hydrogen-free a-SiOC containing 9 at.% carbon (Si₄₂C₁₀O₆₄ cell), reaction Si-O + HF → Si-F + H-O of one molecule with one Si-O bond, one 1.63 Å bond taken as typical, in a 134° Si–O–Si linkage with 4 O on the attacked Si and 2 Si on the leaving-group O, once the product has formed by r²SCAN+rVV10 (remark: the glass is a bond-switching model; the attacked bond doesn't fully break) => Bader charge on the attacked Si atom 3.28 e, Bader charge of the leaving oxygen -1.52 e, AIM charge on the fluorine atom from the reactant molecule -0.86 e, AIM charge on the hydrogen atom being transferred 0.69 e
wurtzite Al₀.₆₇Sc₀.₃₃N(0001) sandwiched between short-circuited Zr(0001) electrodes, thickness: 8 cation planes, alloy ordering: zigzag chains of the minority cation, electrodes: hcp Zr strained to the film, domain state: single by RPBE on r²SCAN+rVV10 geometries (remark: not checked against measurements; an interface reacted; a band edge may be pinned at the Fermi level) => E_⊥ in the film (normal to the film plane, negative if opposing P) 0.3 MV/cm
amorphous InGaZnO₄, O atom (bonded to 1 In, 1 Ga and 1 Zn at 1.80 to 2.18 Å), undefected host, quenched structure no. 1 by r2SCAN meta-GGA (remark: such values missed their lab check; a learned potential made the glass) => nuclear quadrupole coupling constant C_Q of ¹⁷O 4.64 MHz, η_Q 0.16
a free-standing (111) film of 5 cation layers cut from monoclinic (P21/c) ZrO2, with 1 × (O replaced by 2 F) on each face per 49 Å² cell by LDA on r²SCAN+rVV10 geometries (remark: not checked against measurements) => surface energy per unit area (mean of both faces, relative to the crystal and free HF and H2O at 0 K) 0.8 J m-2, energy above the monoclinic bulk (space group P21/c), with HF and H₂O referenced to the free molecules at 0 K 231.4 meV per cation, ΔE per O → 2 F exchange vs. the bare slab (HF in, H₂O out, negative if favorable) -2.371 eV, absolute vacuum-level difference between the two surfaces 0.00 eV